monoclinic YLuCl6 (No. 5) (+1% [100] uniaxial strain) was studied in PBE+D3(BJ) (remark: without LO-TO splitting), where its top optical phonon equals 262 cm-1.
Within PBE, rhombohedral Mn2Ir4HgGe (No. 166) (biaxial ε_∥ = +3%, (0001) plane) is found to have a strain normal to the (0001) plane of -2.156 %.
tetragonal MnFe3Pd4 (No. 139) was studied in PBE, where its density equals 9.548 g/cm³, its mean distance to the nearest neighbour equals 2.695 Å, its lattice constant a equals 5.491 Å, its lattice constant c equals 7.478 Å and its mean distance from the Pd site to its 12 nearest neighbours equals 2.712 Å.
Within PBE+D3(BJ), rhombohedral ZnGeN2 (zinc germanium nitride) (No. 160) is found to have an energy of formation of -0.11 eV/atom.